First-principles data

r2SCAN gives Ag at the Σ7 symmetric tilt GB with (321) boundary plane and [-111] rotation axis in fcc Ir (one solute atom per 0.83 nm²) (remark: this method missed its lab check) an E_seg,min (from a bulk Ir substitutional site, negative if bound) of -0.41 eV.